Q: What does PET-MAD, by classical dynamics at 300 K give for K2CaI4 (Pbam, no. 55) (temperature: 800)?
A: The linear thermal expansion coefficient at 300 K from molecular dynamics with a universal interatomic potential is 39.8 10⁻⁶/K.

Q: What does PET-OMat, by classical dynamics at 300 K give for ScIn (P4/mmm) (temperature: 1600)?
A: The linear thermal expansion coefficient at 300 K from molecular dynamics with a universal interatomic potential is 18.1 10⁻⁶/K.

Task: estimate the PET-MAD, by classical dynamics at 300 K result for rock-salt GeTe (temperature: 400).
Answer: linear thermal expansion coefficient at 300 K from molecular dynamics with a universal interatomic potential 11.2 10⁻⁶/K

Task: estimate the PET-MAD, by classical dynamics at 300 K result for TiNiAs (Pnma, no. 62) (temperature: 1600).
Answer: linear thermal expansion coefficient at 300 K from molecular dynamics with a universal interatomic potential 13.1 10⁻⁶/K